Simulation summary

Crystal & Symmetry & Functional & Remark & Resistivity from phonons at 300 K (in the basal plane) [μΩ cm] & Resistivity from phonons at 300 K (along c) [μΩ cm] & Electron-phonon coupling constant λ & Electrons' mean free path at 300 K [nm] \\
\hline
MgYGaGe2 & P3m1 & DFT-r2SCAN & doubtful & 61.49 & 70.60 & 0.173 & 17.51 \\